At the rev-vdW-DF2 level, Nb(CH2)(CH3) adsorbate on NbSi2(10-12), Si-terminated shows a maximum C–H bond distance in the adsorbate of 1.12 Å.